Calculated properties

a-Ge–Te–Se (43 at.% Ge, 38 at.% Te and 19 at.% Se)
functional: r2SCAN+rVV10
remark: a learned potential made the glass; its conductivities tend to be high
Cahill-Watson-Pohl minimum thermal conductivity at T = 300 K: 0.30 W/m·K
Cahill-Pohl minimum thermal conductivity at high temperature: 0.31 W/m·K
longitudinal sound speed cL: 2.55 km s⁻¹
transverse sound velocity: 1.42 km s⁻¹

a-ZnSnZrInOx (Zn:Sn:Zr:In = 42:31:22:5)
functional: r2SCAN+rVV10
remark: a learned potential made the glass
Cahill-Watson-Pohl minimum thermal conductivity at T = 300 K: 1.0 W/m·K
Cahill-Pohl minimum thermal conductivity at high temperature: 1.1 W/m·K
longitudinal sound speed cL: 5.46 km s⁻¹
transverse sound velocity: 2.76 km s⁻¹

amorphous Pb36Zr34Al30 oxide
functional: r2SCAN+rVV10
remark: a learned potential made the glass
Cahill-Watson-Pohl minimum thermal conductivity at T = 300 K: 0.72 W/m·K
Cahill-Pohl minimum thermal conductivity at high temperature: 0.78 W/m·K
longitudinal sound speed cL: 4.09 km s⁻¹
transverse sound velocity: 2.19 km s⁻¹

a-SiN (atomic ratio Si:N = 64:36, 2.362 g/cc)
functional: r2SCAN+rVV10
remark: a learned potential made the glass
Cahill-Watson-Pohl minimum thermal conductivity at T = 300 K: 1.2 W/m·K
Cahill-Pohl minimum thermal conductivity at high temperature: 1.6 W/m·K
longitudinal sound speed cL: 8.34 km s⁻¹
transverse sound velocity: 5.08 km s⁻¹

a-BaO-Bi2O3-SiO2 (28.7 mol% BaO and 27.9 mol% Bi2O3, balance SiO2)
functional: r2SCAN+rVV10
remark: a learned potential made the glass
Cahill-Watson-Pohl minimum thermal conductivity at T = 300 K: 0.56 W/m·K
Cahill-Pohl minimum thermal conductivity at high temperature: 0.58 W/m·K
longitudinal sound speed cL: 3.35 km s⁻¹
transverse sound velocity: 1.76 km s⁻¹

a-Ge–Si–Te–Se (16 at.% Ge, 44 at.% Si, 14 at.% Te and 26 at.% Se)
functional: r2SCAN+rVV10
remark: a learned potential made the glass; its conductivities tend to be high
Cahill-Watson-Pohl minimum thermal conductivity at T = 300 K: 0.48 W/m·K
Cahill-Pohl minimum thermal conductivity at high temperature: 0.49 W/m·K
longitudinal sound speed cL: 3.69 km s⁻¹
transverse sound velocity: 2.11 km s⁻¹

a-AlScHfOx (Al:Sc:Hf = 59:34:7)
functional: r2SCAN+rVV10
remark: a learned potential made the glass
Cahill-Watson-Pohl minimum thermal conductivity at T = 300 K: 1.3 W/m·K
Cahill-Pohl minimum thermal conductivity at high temperature: 1.6 W/m·K
longitudinal sound speed cL: 6.95 km s⁻¹
transverse sound velocity: 3.74 km s⁻¹

amorphous indium tin gallium oxide (In0.39Sn0.39Ga0.22O1.695)
functional: r2SCAN+rVV10
remark: a learned potential made the glass
Cahill-Watson-Pohl minimum thermal conductivity at T = 300 K: 0.94 W/m·K
Cahill-Pohl minimum thermal conductivity at high temperature: 1.1 W/m·K
longitudinal sound speed cL: 5.17 km s⁻¹
transverse sound velocity: 2.56 km s⁻¹

a-PbLaTeOx (Pb:La:Te = 36:14:50)
functional: r2SCAN+rVV10
remark: a learned potential made the glass
Cahill-Watson-Pohl minimum thermal conductivity at T = 300 K: 0.44 W/m·K
Cahill-Pohl minimum thermal conductivity at high temperature: 0.45 W/m·K
longitudinal sound speed cL: 2.71 km s⁻¹
transverse sound velocity: 1.43 km s⁻¹

a-Ge–Te–S (9 at.% Ge, 84 at.% Te and 7 at.% S)
functional: r2SCAN+rVV10
remark: a learned potential made the glass; its conductivities tend to be high
Cahill-Watson-Pohl minimum thermal conductivity at T = 300 K: 0.23 W/m·K
Cahill-Pohl minimum thermal conductivity at high temperature: 0.23 W/m·K
longitudinal sound speed cL: 2.17 km s⁻¹
transverse sound velocity: 1.15 km s⁻¹

amorphous Si64Al27Ca9 oxynitride with 23% N
functional: r2SCAN+rVV10
remark: a learned potential made the glass
Cahill-Watson-Pohl minimum thermal conductivity at T = 300 K: 1.3 W/m·K
Cahill-Pohl minimum thermal conductivity at high temperature: 1.6 W/m·K
longitudinal sound speed cL: 7.00 km s⁻¹
transverse sound velocity: 4.07 km s⁻¹

a-Hf-Al-O-N (cation ratio Hf:Al = 89:11, N/(N+O) = 0.07)
functional: r2SCAN+rVV10
remark: a learned potential made the glass
Cahill-Watson-Pohl minimum thermal conductivity at T = 300 K: 0.95 W/m·K
Cahill-Pohl minimum thermal conductivity at high temperature: 1.1 W/m·K
longitudinal sound speed cL: 4.91 km s⁻¹
transverse sound velocity: 2.56 km s⁻¹

amorphous Ge40As21Te39
functional: r2SCAN+rVV10
remark: a learned potential made the glass; its conductivities tend to be high
Cahill-Watson-Pohl minimum thermal conductivity at T = 300 K: 0.33 W/m·K
Cahill-Pohl minimum thermal conductivity at high temperature: 0.34 W/m·K
longitudinal sound speed cL: 2.74 km s⁻¹
transverse sound velocity: 1.52 km s⁻¹

amorphous Sn71In29 oxide
functional: r2SCAN+rVV10
remark: a learned potential made the glass
Cahill-Watson-Pohl minimum thermal conductivity at T = 300 K: 0.96 W/m·K
Cahill-Pohl minimum thermal conductivity at high temperature: 1.1 W/m·K
longitudinal sound speed cL: 5.18 km s⁻¹
transverse sound velocity: 2.67 km s⁻¹

a-TiTaNbSiOx (Ti:Ta:Nb:Si = 53:30:11:6)
functional: r2SCAN+rVV10
remark: a learned potential made the glass
Cahill-Watson-Pohl minimum thermal conductivity at T = 300 K: 0.97 W/m·K
Cahill-Pohl minimum thermal conductivity at high temperature: 1.1 W/m·K
longitudinal sound speed cL: 5.05 km s⁻¹
transverse sound velocity: 2.69 km s⁻¹

a-HfMgLaOx (Hf:Mg:La = 55:40:5)
functional: r2SCAN+rVV10
remark: a learned potential made the glass
Cahill-Watson-Pohl minimum thermal conductivity at T = 300 K: 0.95 W/m·K
Cahill-Pohl minimum thermal conductivity at high temperature: 1.1 W/m·K
longitudinal sound speed cL: 4.97 km s⁻¹
transverse sound velocity: 2.61 km s⁻¹

amorphous Al62La31Sc7 oxide
functional: r2SCAN+rVV10
remark: a learned potential made the glass
Cahill-Watson-Pohl minimum thermal conductivity at T = 300 K: 1.0 W/m·K
Cahill-Pohl minimum thermal conductivity at high temperature: 1.2 W/m·K
longitudinal sound speed cL: 5.88 km s⁻¹
transverse sound velocity: 3.09 km s⁻¹

amorphous Ge14S47Se23Te16
functional: r2SCAN+rVV10
remark: a learned potential made the glass; its conductivities tend to be high
Cahill-Watson-Pohl minimum thermal conductivity at T = 300 K: 0.28 W/m·K
Cahill-Pohl minimum thermal conductivity at high temperature: 0.29 W/m·K
longitudinal sound speed cL: 2.35 km s⁻¹
transverse sound velocity: 1.28 km s⁻¹

a-ZrLaSiAlOx (Zr:La:Si:Al = 36:26:26:12)
functional: r2SCAN+rVV10
remark: a learned potential made the glass
Cahill-Watson-Pohl minimum thermal conductivity at T = 300 K: 0.95 W/m·K
Cahill-Pohl minimum thermal conductivity at high temperature: 1.1 W/m·K
longitudinal sound speed cL: 5.39 km s⁻¹
transverse sound velocity: 2.80 km s⁻¹

amorphous zinc indium gallium oxide (Zn0.65In0.25Ga0.1O1.175)
functional: r2SCAN+rVV10
remark: a learned potential made the glass
Cahill-Watson-Pohl minimum thermal conductivity at T = 300 K: 0.95 W/m·K
Cahill-Pohl minimum thermal conductivity at high temperature: 1.1 W/m·K
longitudinal sound speed cL: 5.18 km s⁻¹
transverse sound velocity: 2.56 km s⁻¹

a-B0.478C0.076N0.446:H (8 at.% H, 2.928 g/cc)
functional: r2SCAN+rVV10
remark: a learned potential made the glass; the glass is under strong stress
Cahill-Watson-Pohl minimum thermal conductivity at T = 300 K: 1.9 W/m·K
Cahill-Pohl minimum thermal conductivity at high temperature: 4.7 W/m·K
longitudinal sound speed cL: 13.4 km s⁻¹
transverse sound velocity: 7.89 km s⁻¹

amorphous Zr77Al23 oxide
functional: r2SCAN+rVV10
remark: a learned potential made the glass
Cahill-Watson-Pohl minimum thermal conductivity at T = 300 K: 1.2 W/m·K
Cahill-Pohl minimum thermal conductivity at high temperature: 1.4 W/m·K
longitudinal sound speed cL: 6.34 km s⁻¹
transverse sound velocity: 3.38 km s⁻¹

a-Hf-Al-O-N (cation ratio Hf:Al = 67:33, N/(N+O) = 0.14)
functional: r2SCAN+rVV10
remark: a learned potential made the glass
Cahill-Watson-Pohl minimum thermal conductivity at T = 300 K: 0.99 W/m·K
Cahill-Pohl minimum thermal conductivity at high temperature: 1.1 W/m·K
longitudinal sound speed cL: 5.08 km s⁻¹
transverse sound velocity: 2.70 km s⁻¹

amorphous Sb48Ga8Te44
functional: r2SCAN+rVV10
remark: a learned potential made the glass; its conductivities tend to be high
Cahill-Watson-Pohl minimum thermal conductivity at T = 300 K: 0.26 W/m·K
Cahill-Pohl minimum thermal conductivity at high temperature: 0.26 W/m·K
longitudinal sound speed cL: 2.35 km s⁻¹
transverse sound velocity: 1.31 km s⁻¹